Within r²SCAN, CaMn₂Bi₂ in P-3m1, No. 164 is found to have a Curie Weiss temperature of -1100 K.
CsNpSbO6 in Imma was studied in r2SCAN+U, where its field gradient Vzz (Cs) equals 1.62 ×10²¹ V/m², its field gradient's asymmetry (Cs) equals 0.36, its quadrupole coupling size (Cs) equals 0.135 MHz, its highest NQR line (Cs) equals 0.028 MHz, its field gradient Vzz (Sb) equals -5.73 ×10²¹ V/m² and its field gradient's asymmetry (Sb) equals 0.08.
RaCuTe₂O₇ in Ama2, No. 40 was studied in r²SCAN, where its net magnetic moment equals 0.00 μB/atom.
Within r²SCAN, Pd5SbAs in P4/mmm is found to have an electrons per atom (filled shells, Pd 4d) of 9.3, a band centre from the Fermi level (filled shells, Pd 4d) of -3.28 eV, an electrons per atom (filled shells, Sb 5s) of 1.6, a band centre from the Fermi level (filled shells, Sb 5s) of -10.15 eV, an electrons per atom (filled shells, Sb 5p) of 3.3 and a band centre from the Fermi level (filled shells, Sb 5p) of -4.56 eV.
Co₂Pt₃ in I4/mmm, No. 139 was studied in r²SCAN, where its elastic constant (C11) equals 467 GPa, its elastic constant (C12) equals 99.9 GPa, its elastic constant (C13) equals 172 GPa, its elastic constant (C33) equals 324 GPa, its elastic constant (C44) equals 108 GPa and its elastic constant (C66) equals 50.0 GPa.
Within r²SCAN, Bi₆NbO₁₂ in R-3, No. 148 is found to have a mean Bader basin volume (Bi) of 18.4 Å³, a mean Bader basin volume (Nb) of 9.1 Å³ and a mean Bader basin volume (O) of 14.3 Å³.
Within r²SCAN, Ti₂TaGaC₂ in P6₃/mmc, No. 194 is found to have a reflectance (450 nm) of 46 %, a reflectance (550 nm) of 51 %, a reflectance (633 nm) of 53 % and a reflectance (650 nm) of 54 %.
huanghoite-(Ce) (BaCe(CO₃)₂F) was studied in r2SCAN+U, where its field gradient Vzz (F) equals 0.89 ×10²¹ V/m² and its field gradient's asymmetry (F) equals 0.00.